Computed values

Fm-3m PtIn2(110) on I-42d AgAlTe2(101) by r2SCAN+rVV10 -> shortest distance across 2.41 Å, interface dipole -0.208 eV
NaBaHg6 (P-6m2), (10-10) surface by DFT (r2SCAN) -> surface energy 0.3 J/m²
Mg4Te3Se (P-4m2) by derived from HSE06 and from an estimate of the branch point (r2SCAN+rVV10) -> shifted height of the branch point above the conduction-band bottom -1.224 eV
CaSc2O4 (001) grown on BP (110) by r2SCAN+rVV10 with HSE06 band edges -> valence offset (film less substrate) -3.91 eV, conduction offset (film less substrate) -0.663 eV
FeS2 (100) grown on BaSe3 (001) by r2SCAN+rVV10 with HSE06 band edges -> valence offset (film less substrate) 0.119 eV, conduction offset (film less substrate) 0.501 eV
Xe (110) on a NbFeSb (110) substrate by r2SCAN+rVV10 -> work of separation 0.420 J/m², shortest distance across 2.89 Å, interface dipole -1.29 eV
Cu (111) coating on TaN-terminated Ta2N (10−11) by r2SCAN+rVV10 -> work of separation 2.57 J/m², work of adhesion (at most twice the metal's surface energy) 2.57 J/m², contact angle 67.4 degrees, spacing 1.98 Å
SnO (001) grown on MoO3 (100) by r2SCAN+rVV10 with HSE06 band edges -> valence offset (film less substrate) 2.79 eV, conduction offset (film less substrate) -0.176 eV